Calculations on yttrium substituting for hafnium neighboring an oxygen vacancy in polar orthorhombic HfO2 (space group Pca2_1) (charge 0, spin 1/2, on the O site with 3 Hf at a mean 2.10 Å, about C1 symmetry, nucleus: Y with 7 O at 2.21 to 3.01 Å, part of the defect, 3.79 Å from the atom with the most spin) with hybrid DFT (HSE06) (remark: the electron may be partly the host's own) yield a net spin on the atom (in its Voronoi cell) of 0.205 electrons, a net s spin on the atom (in its PAW sphere) of 0.015 electrons, a net p spin on the atom (in its PAW sphere) of 0.045 electrons, a net d spin on the atom (in its PAW sphere) of 0.058 electrons and a net f spin on the atom (in its PAW sphere) of 0.003 electrons.

With hybrid DFT (HSE06), we obtain for phosphorus substituting for silicon neighboring vanadium substituting for silicon in 4H-SiC (4H polytype, charge +1, spin 1/2, on the quasi-cubic site of Si and the quasi-cubic site of Si, about C1 symmetry, nucleus: Si with 4 C at 1.88 to 1.90 Å, 3.13 Å from the atom with the most spin, mean of 2 alike) a net spin on the atom (in its Voronoi cell) of 0.005 electrons, a net s spin on the atom (in its PAW sphere) of 0.002 electrons and a net p spin on the atom (in its PAW sphere) of 0.003 electrons.

Calculations on lanthanum substituting for zirconium neighboring tungsten substituting for hafnium in HfZrO4 (space group Pc) (polar orthorhombic phase, Hf and Zr in alternate (001) planes, charge -1, spin 1, about C1 symmetry, nucleus: Zr with 7 O at 2.04 to 2.25 Å, 3.43 Å from the atom with the most spin) with hybrid DFT (HSE06) yield a net spin on the atom (in its Voronoi cell) of 0.005 electrons, a net s spin on the atom (in its PAW sphere) of 0.002 electrons and a net d spin on the atom (in its PAW sphere) of 0.003 electrons.